[scalar-relativistic r2SCAN] isolated neutral Sr–Nb diatomic system, screened-to-unscreened ratio of the internuclear potential, for the lowest state found (remark: not checked against measurements): screening function (0.3 Å apart) = 0.129, screening function (0.35 Å apart) = 0.101, screening function (0.4 Å apart) = 0.0811, screening function (0.45 Å apart) = 0.0660, screening function (0.5 Å apart) = 0.0524, screening function (0.6 Å apart) = 0.0344
[scalar-relativistic r2SCAN] isolated neutral V–Mn diatomic system, screened-to-unscreened ratio of the internuclear potential, for the lowest state found (remark: not checked against measurements): screening function (0.2 Å apart) = 0.258, screening function (0.25 Å apart) = 0.198, screening function (0.3 Å apart) = 0.152, screening function (0.35 Å apart) = 0.119, screening function (0.4 Å apart) = 0.0953, screening function (0.45 Å apart) = 0.0782
[scalar-relativistic r2SCAN] isolated neutral K–Au diatomic system, screened-to-unscreened ratio of the internuclear potential, for the lowest state found (remark: not checked against measurements): screening function (1.3 Å apart) = 0.00254, screening function (1.4 Å apart) = 0.00177, screening function (1.5 Å apart) = 0.00122, screening function (1.6 Å apart) = 0.000819, screening function (1.8 Å apart) = 0.000315, screening function (2 Å apart) = 3.09e-05
[scalar-relativistic r2SCAN] isolated neutral B–Cd diatomic system, screened-to-unscreened ratio of the internuclear potential, for the lowest state found (remark: not checked against measurements): screening function (0.4 Å apart) = 0.110, screening function (0.45 Å apart) = 0.0907, screening function (0.5 Å apart) = 0.0761, screening function (0.6 Å apart) = 0.0534, screening function (0.7 Å apart) = 0.0362, screening function (0.8 Å apart) = 0.0245
[scalar-relativistic r2SCAN] homonuclear pair of neutral thallium atoms in isolation, screened-to-unscreened ratio of the internuclear potential, for the lowest state found (remark: not checked against measurements): screening function (1 Å apart) = 0.00441, screening function (1.1 Å apart) = 0.00313
[scalar-relativistic r2SCAN] isolated neutral Al–Ag diatomic system, screened-to-unscreened ratio of the internuclear potential, for the lowest state found (remark: not checked against measurements): screening function (1.8 Å apart) = 0.000216, screening function (2 Å apart) = -0.000221, screening function (2.2 Å apart) = -0.000454
[scalar-relativistic r2SCAN] isolated neutral S–Hg diatomic system, screened-to-unscreened ratio of the internuclear potential, for the lowest state found (remark: not checked against measurements): screening function (0.3 Å apart) = 0.122, screening function (0.35 Å apart) = 0.0962, screening function (0.4 Å apart) = 0.0765, screening function (0.45 Å apart) = 0.0611, screening function (0.5 Å apart) = 0.0493, screening function (0.6 Å apart) = 0.0333
[scalar-relativistic r2SCAN] isolated neutral Cu–In diatomic system, screened-to-unscreened ratio of the internuclear potential, for the lowest state found (remark: not checked against measurements): screening function (0.7 Å apart) = 0.0222, screening function (0.8 Å apart) = 0.0155, screening function (0.9 Å apart) = 0.0110, screening function (1 Å apart) = 0.00777, screening function (1.1 Å apart) = 0.00538, screening function (1.2 Å apart) = 0.00368